DFT results

Task: estimate the MACE-MPA-0 (machine-learned potential) result for MnRu$_{4}$Pb$_{3}$ (I4/mmm) (+0.8% (001) biaxial strain).
Answer: energy relative to the unstrained cell 1.632 meV/atom and mean in-plane stress, positive in tension 1.893 GPa

Q: What does rev-vdW-DF2 give for orthorhombic lead dichloride (+2.25% [010]/[100] shear strain)?
A: The hole mass (harmonic mean over directions) is 2.036 m_e.

Q: What does rVV10 give for SnH7N3O3 (P21/c)?
A: The electron effective mass is 3.27 electron masses.

Q: What does r2SCAN give for Ca4RhSn3 (Pmm2)?
A: The density is 4.463 g/cm³, the mean distance to the nearest neighbour is 2.955 Å, the lattice constant a is 4.398 Å, the lattice constant b is 4.690 Å, the lattice constant c is 11.18 Å and the mean distance from the Sn site to its 2 nearest neighbours is 2.799 Å.

Q: What does r2SCAN give for Mn$_{2}$Fe$_{3}$Al$_{4}$ (P-3m1) (external pressure of 12 GPa)?
A: The magnetic moment is 1.31 μB per atom.

Task: estimate the HSE12s result for MgCrIn4Se8 (R3m).
Answer: calculated band gap 0.00 eV

Task: estimate the MACE-MPA-0+D3(BJ) (machine-learned potential) result for HfTi$_{2}$S$_{6}$ (C2/m).
Answer: volume 19.8 Å³ per atom

Task: estimate the r2SCAN result for Ni12Ag3Sn (P4/mmm) (remark: doubtful).
Answer: volume 12.3 Å³ per atom